Cu3AsO6 (space group C2/c) by r²SCAN => total magnetic moment per atom 0.00 μB per atom
K6OCl3 (space group R-3c) by r2SCAN+rVV10 => number of electrons per f.u. not assigned to any atom 0.47
Bi2Se2S (space group R3m) by HSE06 with spin–orbit coupling => undoped c-axis Seebeck coefficient at 600 K 122 uV/K
Os on top of InGaP2(001) by r2SCAN with HSE06 band edges (remark: this method failed a lab check: a barrier's change between two contacts on one III–V crystal; this method failed a lab check: a barrier's change between two nitrides or other such compounds on Si or Ge) => n-type barrier height 0.79 eV, p-type barrier height 0.95 eV
Ba2NiCu2 (space group R-3m) by r2SCAN+rVV10 => Vzz at the Ba nucleus -5.68 ×10²¹ V/m², Ba-site field-gradient asymmetry parameter 0.00, magnitude of the Ba quadrupole coupling constant 32.4 MHz, Ba NQR frequency ν_NQR (highest line) 16.2 MHz, Vzz at the Ni nucleus 2.60 ×10²¹ V/m², Ni-site field-gradient asymmetry parameter 0.00
K2MnF5·H2O (space group P21/m) by r2SCAN with spin–orbit coupling => Mn orbital moment for magnetization along [0.82 0 1] -0.005 μ_B
V2CrGa (space group P4/mmm) by r2SCAN with spin–orbit coupling => magneto-crystalline anisotropy energy density K_MCA -0.41 MJ/m³, magnetic anisotropy energy (MAE) -0.046 meV per magnetic atom
CsK2Sc(PO4)2 (space group P-3m1), calculated at 300 K by r²SCAN => four-phonon share of heat-carrying phonon scattering in per cent 18, tunnelling contribution as a percentage of thermal conductivity 21
Ni5PdCu6 (space group Immm) by r2SCAN with spin–orbit coupling => magneto-crystalline anisotropy energy density K_MCA 0.13 MJ/m³, magnetic anisotropy energy (MAE) 0.028 meV per magnetic atom
HfO2 (space group Pca21), Sn on Hf's site, in the growth that favours it most by r2SCAN with HSE06 band edges (remark: further charges may be stable) => formation energy at the VBM for charge state 0 0.53 eV, formation energy at the VBM for charge state -1 5.22 eV, formation energy at the VBM for charge state -2 9.49 eV
SrAs2O6 (space group P-31m), missing arsenic atom by r2SCAN with HSE06 band edges => charge-state transition level (+1/0) referenced to the VBM 1.69 eV
SmCuAl (space group P-62m) by r²SCAN => heat of formation -0.45 eV per atom
AgGaS2 (space group Pna21), Ga on S's site, site 4a at 0.1 0.14 0.61, in the growth that favours it most by r2SCAN with HSE06 band edges (remark: further charges may be stable) => formation energy at the VBM for charge state +3 0.37 eV, formation energy at the VBM for charge state +2 1.11 eV
LaAuSb2 (space group P4/nmm) by HSE06 with spin–orbit coupling => intrinsic thermopower at 300 K -12 uV/K, intrinsic thermopower at 600 K -21 uV/K, intrinsic thermopower at 900 K -25 uV/K
Ca8In2Si (space group Immm) by r²SCAN => In-site field-gradient asymmetry parameter 0.22, Vzz at the Si nucleus -3.05 ×10²¹ V/m², Si-site field-gradient asymmetry parameter 0.88
Ruddlesden–Popper Nd2Ti2O5S2, hydrogen interstitial by r2SCAN with HSE06 band edges (remark: 4f levels left out) => charge-state transition level (+1/0) referenced to the VBM 2.02 eV
trigonal Si3N4(10-10)/rhombohedral GeSb2Te4(0001) interface by r2SCAN+rVV10 with HSE06 band edges (remark: this method missed its lab check) => conduction band step from GeSb2Te4 to Si3N4 3.99 eV
CuNi2IrO6 (space group P1), 193Ir Mössbauer spectrum by r²SCAN => ΔEQ(Ir) -2.29 mm/s, Vzz at the Ir nucleus -13.4 ×10²¹ V/m², Ir-site field-gradient asymmetry parameter 0.82
a-As15Sb19Se66 (at.%) by r2SCAN+rVV10 => average coordination number Z 2.380
V2AuAl (space group I4/mmm) by r²SCAN => lowest plasmon energy 16.19 eV, spectral extent of optical hyperbolicity 0.00 eV
monolayer TiNBr stacked on monolayer Bi2Te2S by HSE06 with a spin-orbit shift (remark: unreliable, as it has next to no gap) => calculated energy gap of Bi2Te2S 0.576 eV, calculated energy gap of TiNBr 1.597 eV
CaPd2Au3 (space group P6/mmm), 197Au Mössbauer spectrum by r²SCAN => ΔEQ(Au) 2.79 mm/s, Vzz at the Au nucleus 22.8 ×10²¹ V/m², Au-site field-gradient asymmetry parameter 0.99
NaBaBO3 (space group C2/m), at 300 K by r²SCAN => Λ_median of heat-carrying phonons 8.6 nm
Hg2AsCl (space group Pmma) by r2SCAN+rVV10 shifted to the HSE06 gap => α at 589 nm (direct transitions only) 9.4 per μm
CrNbO4 (space group P2/c) by r2SCAN with spin–orbit coupling => magneto-crystalline anisotropy energy density K_MCA 0.0082 MJ/m³, magnetic anisotropy energy (MAE) 0.0033 meV per magnetic atom
monolayer SnSb2Te4 stacked on monolayer PbI2 by r2SCAN+rVV10 with HSE06 band edges => conduction band step from PbI2 to SnSb2Te4 -0.072 eV
L21 Fe2NbAl, CB electrons by HSE06 with spin–orbit coupling => Seebeck coefficient (1e+18 cm⁻³ doping, 300 K) -404 uV/K, Seebeck coefficient (1e+19 cm⁻³ doping, 300 K) -214 uV/K, Seebeck coefficient (1e+20 cm⁻³ doping, 300 K) -71 uV/K, Seebeck coefficient (1e+21 cm⁻³ doping, 300 K) -21 uV/K
Zr6MnFe (space group Amm2) by r²SCAN => avg. spin mag. moment per Mn (own + induced) 2.45 μ_B, avg. spin mag. moment per Fe (own + induced) 0.93 μ_B
CsTlNpF6 (space group P312) by r²SCAN => heat of formation -3.31 eV per atom
Ga2SbP (space group I-42d), interstitial Sb by HSE => charge-state transition level (+1/−1) referenced to the VBM 0.78 eV, charge-state transition level (+1/−1) under the CBM 0.82 eV
Zr2PtAuAl2 (space group P-6m2), 197Au Mössbauer spectrum by r²SCAN => ΔEQ(Au) 2.17 mm/s, Vzz at the Au nucleus 20.5 ×10²¹ V/m², Au-site field-gradient asymmetry parameter 0.00
chalcopyrite CuGaSe2 (space group I-42d) by GW (G0W0 from r2SCAN) => calculated band gap 1.34 eV [measured: band gap 1.7 eV (chalcopyrite, 298 K)]